First-principles data

Q: What does DFT (PBEsol) give for Fe substituting for Ni (FeNi) in Pd3Ni (C2/m, no. 12) (substituted fraction x = 1/8)?
A: The substitution energy is -0.58 eV.

Task: estimate the DFT (PBEsol) result for La2PuB6C3 (R-3m, no. 166) (remark: not the ground state; doubtful).
Answer: energy of mixing from PuB2C and LaB2C in the R-3m structure 58.52 meV/atom

Task: estimate the HISS result for the (110) facet of TaPd (P4/mmm, no. 123) (thickness t = 3.9 Å).
Answer: calculated band gap 0.00 eV

Q: What does PET-OMat-S+D3(BJ) (machine-learned potential) give for Ga4Se3S (Pmc21)?
A: The volume is 23.8 Å³/atom.

Q: What does r2SCAN meta-GGA give for the (110) surface of MgLa3Pt2AuIn2 (Amm2) (8.0 Å film)?
A: The surface energy is 1.09 J/m2.

Task: estimate the DFT (PBEsol) result for As substituting for Co (AsCo) in B2 CoGa (Pm-3m, no. 221) (substituted fraction x = 1/16).
Answer: substitution energy 2.98 eV

Task: estimate the DFT (PBEsol) result for ZnCuSn2O6 (R3, no. 146).
Answer: volume 11.4 Å³/atom

Task: estimate the r2SCAN-L result for a neutral Sc-site vacancy (VSc) (next to 8 Mg and 4 Sc) in Mg3Sc4Hf (P4/mmm, no. 123) (periodic cell with 32 atoms).
Answer: density of states within about 0.4 eV of the Fermi level 1.127 states/eV per atom

Task: estimate the DFT-LDA result for a neutral As-site vacancy (VAs) in UAsS (P4/nmm, no. 129) (periodic cell with 24 atoms) (remark: doubtful).
Answer: net spin moment of the cell 16.54 μB

Q: What does WC give for a neutral Si vacancy (site 4 of 6) in Si3Ge2Sn (P1) (48-atom cell, from the pure elements) (remark: doubtful: it includes the strain energy of another functional's geometry)?
A: The defect formation energy is 1.09 eV.

Q: What does PET-MAD-S 1.6 (machine-learned potential) give for the (010) surface of RaCoN3 (C2/m) (8.9 Å film)?
A: The surface energy is 0.55 J/m2.

Task: estimate the PBEsol+DMFT result for the (100) facet of RuFeSi (Cmcm, no. 63) (thickness t = 7.6 Å).
Answer: largest lasting moment of a d shell in the paramagnet 2.059 μB and largest instantaneous moment of a d shell 2.467 μB